Crystal, Symmetry, System, Method, Remark, Result
hexagonal boron nitride, -, "Mg-for-B substitution adjacent to an O-for-N substitution (MgB–ON), at the measured lattice, charge +1, spin 1/2, about Cs symmetry, nucleus: N with 2 B at 1.42 to 1.43 Å and 1 Mg at 1.95 Å, with the most spin, mean of 2 alike", r2SCAN on HSE06 geometries, in a test radical the isotropic part was over 25% off the all-electron value, a_iso(¹⁴N) 47.7 MHz; dipolar hyperfine coupling T of ¹⁴N (A∥ = A_iso + 2T) 20.6 MHz
wurtzite aluminum nitride, P6_3mc, "Si-for-Al substitution adjacent to an Al-site vacancy (SiAl–VAl), charge -1, spin 1/2, about C1 symmetry, nucleus: N with 4 Al at 1.88 to 1.90 Å, 2.9 Å from the atom with the most spin", DD-PBE0 on HSE06 geometries, -, a_iso(¹⁴N) 3.94 MHz; dipolar hyperfine coupling T of ¹⁴N (A∥ = A_iso + 2T) 1.88 MHz; quadrupolar coupling constant C_Q for nitrogen-14 -0.07 MHz; Voronoi spin population of the atom 0.032 electrons
wurtzite gallium nitride, -, "Mn-for-Ga substitution adjacent to a N interstitial (Mn_{Ga}–N_{i}), charge 0, spin 5/2, about C1 symmetry, nucleus: N with 1 N at 1.30 Å, 2 Ga at 1.96 to 1.98 Å and 1 Mn at 2.01 Å, part of the defect, 2.01 Å from the atom with the most spin", r2SCAN on HSE06 geometries, a state with opposed spins is lower; not HSE06's ground state; in a test radical the isotropic part was over 25% off the all-electron value, a_iso(¹⁴N) 2.25 MHz; dipolar hyperfine coupling T of ¹⁴N (A∥ = A_iso + 2T) 2.74 MHz